Calculated properties

BN in #216, struck B lattice atom, struck atom coordinated to 4 N, 184 atoms per cell, 0 K, momentum transfer along [0.34 0.92 -1], 49° off the direction to a bonded atom, B lying 2.5 Å downrange at a lateral offset of 0.6 Å; r2SCAN molecular dynamics; maximum kinetic energy of any atom other than the PKA at a recoil energy of 27.1 eV: 3.3 eV; maximum kinetic energy of any atom other than the PKA at a recoil energy of 29.7 eV: 3.8 eV; maximum kinetic energy of any atom other than the PKA at a recoil energy of 35.7 eV: 4.6 eV; maximum kinetic energy of any atom other than the PKA at a recoil energy of 42.8 eV: 6.1 eV; maximum kinetic energy of any atom other than the PKA at a recoil energy of 51.4 eV: 8.0 eV; maximum kinetic energy of any atom other than the PKA at a recoil energy of 61.6 eV: 13.8 eV